- KHSO4 [P21/c, #14]: r²SCAN+rVV10 formation energy -1.7 eV/atom [experiment: KHSO4 (Pbca): formation enthalpy = -1160.6 kJ/mol (298.15 K)]